{"formula": "In3Ga3As2P4", "sg": "I-42d, No. 122", "case": "wavelength: 670, thickness: 2000, diameter: 20, bias: 3, gap: HSE06, bands: semilocal", "xc": "HSE06, with r2SCAN's spin-orbit correction", "calculated energy gap of the photodiode's absorbing layer [eV]": 1.48}